DFT results

Formula & Symmetry & Case & Theory & Remark & Principal ⁶³Cu hyperfine value (smallest in size) [MHz] & Principal ⁶³Cu hyperfine value (middle in size) [MHz] & Principal ⁶³Cu hyperfine value (largest in size) [MHz] & Core-polarization part of the isotropic ⁶³Cu hyperfine coupling [MHz] \\
\hline
wurtzite ZnO & P63mc & Cu on Zn's site next to N on O's site, charge -1, spin 1/2, about C3v symmetry, nucleus: Cu with 1 N at 1.87 Å and 3 O at 2.04 Å, part of the defect and with the most spin & HSE & transition-metal guests' couplings missed their lab check; much of the isotropic part may be the PAW potential's error; the orbital term is left out, and may be large & -276 & -276 & 569 & -195 \\
α-quartz SiO2 & P3221 & Ga on Si's site next to interstitial Cu, charge -1, spin 1/2, about C1 symmetry, nucleus: Cu with 2 O at 1.96 to 2.29 Å and 1 Si at 2.34 Å, part of the defect and with the most spin & HSE & transition-metal guests' couplings missed their lab check; this charge is never the stable one & 3076 & 3116 & 3222 & 11.7 \\